Calculated properties

A two-dimensional (2D) nanosheet of tantalum disulphide (TaS<sub>2</sub>) was studied in PBEsol (remark: without LO-TO splitting), where its top optical phonon equals 375 cm⁻¹.
SnSiO4 (P-421m) was studied in PBE (remark: without LO-TO splitting), where its top optical phonon equals 816 cm⁻¹.
Within SevenNet-0 (machine-learned potential), Ba2AuGaO4 (P4/mmm) (remark: without LO-TO splitting) is found to have a top optical phonon of 358 cm⁻¹.
Within revPBE, TaTiN2 (P4/mmm) (+0.8% biaxial strain in the (001) plane) (remark: without LO-TO splitting) is found to have a top optical phonon of 513 cm⁻¹.